With rev-vdW-DF2, we obtain for the reaction BBr3* → BBr2* + Br* on Mo(110) (remark: the saddle is mainly another motion than the bond's breaking; a reactant or product has no intact minimum) a boron-bromine distance in the activated complex (bond being broken) of 1.89 angstrom, a magnitude of the imaginary frequency at the transition state in the rigid-slab approximation of 32 cm-1, a q_ads(TS), net Bader charge of -0.14 e and a ZPE(TS) − ZPE(reactant state) of -0.01 eV.